LAK on r2SCAN geometries gives BP (F-43m) at 6.25% O occupancy of the P site (2.7×10²¹ O atoms per cm³) (periodic array of neutral dopants, at the undoped r2SCAN lattice, site symmetry 3m, no spin-orbit coupling) (remark: not checked against measurements) a percentage contribution of oxygen to the conduction band minimum (CBM) of 4.1 % and a conduction-band-edge spin splitting ΔE<sub>c</sub> (minority − majority) of -0.339 eV.